First-principles data

According to r²SCAN+rVV10, PaNBr [R-3m] has an exfoliation energy of 16.0 meV/Å², an exfoliation energy of 35 meV/atom and an exfoliation energy from a better stacking of 16.3 meV/Å². According to r²SCAN+rVV10, InOBr [Pmmn, orthorhombic] has an exfoliation energy of 14.1 meV/Å², an exfoliation energy of 34 meV/atom, a layer ionisation energy of 7.55 eV and a layer electron affinity of 4.50 eV. At the r²SCAN+U+rVV10 level, Ti$_3$SBr$_7$ [P3m1, trigonal] shows an exfoliation energy of 13.8 meV/Å², an exfoliation energy of 60 meV/atom, a layer step in vacuum level of 0.21 eV, a layer net moment of 3 μB per formula unit and a layer thickness between outermost nuclei of 2.99 Å. At the r²SCAN+rVV10 level, CuCd$_2$Cl$_6$ [C2/m, monoclinic] shows an exfoliation energy of 12.4 meV/Å², an exfoliation energy of 50 meV/atom, an exfoliation energy from a better stacking of 12.8 meV/Å² and a layer ionisation energy of 7.07 eV. At the r²SCAN+rVV10 level, NiMnSe$_4$ [P2/m, monoclinic] shows an exfoliation energy of 23.3 meV/Å², an exfoliation energy of 85 meV/atom, a layer states at Fermi level of 0.28 per eV per atom, a layer band overlap of 0.39 eV and a layer work function of 5.30 eV. At the r²SCAN+rVV10 level, YScC [P2$_1$/m, monoclinic] shows an exfoliation energy of 120.2 meV/Å², an exfoliation energy of 418 meV/atom, an exfoliation energy from a better stacking of 124.8 meV/Å², a layer states at Fermi level of 0.63 per eV per atom and a layer work function of 4.03 eV. At the r²SCAN+U+rVV10 level, Mn$_3$FeO$_8$ [R$\bar{3}$m, rhombohedral] shows an exfoliation energy of 21.7 meV/Å², an exfoliation energy of 51 meV/atom, a layer ionisation energy of 8.34 eV and a layer electron affinity of 6.55 eV. According to r²SCAN+rVV10, C$_{14}$H$_8$Cl$_4$K$_2$O$_5$ [C2/c, monoclinic] has an exfoliation energy of 16.4 meV/Å², an exfoliation energy of 13 meV/atom, a layer ionisation energy of 6.49 eV and a layer electron affinity of 2.57 eV.